First-principles data

DFT-HSE06 run on CoIr3Sb4S4 [R3, rhombohedral] finished: formation enthalpy = -0.59 eV atom⁻¹
PET-OMAD-S (machine-learned potential) run on PtSi3C3Sn [Pm, monoclinic] finished: bulk modulus B0 = 157 GPa
r2SCAN+rVV10 run on CaNi2Si [Pmmn, orthorhombic] finished: N(E) within ~0.2 eV of EF = 0.405 states/eV per atom
HSE06+BSE run on Li2ScF5 [Immm, orthorhombic], at 6 GPa finished: binding energy of the first direct exciton = 2.960 eV, first bright exciton energy EX = 5.932 eV, refractive index at 589 nm including excitonic effects = 1.503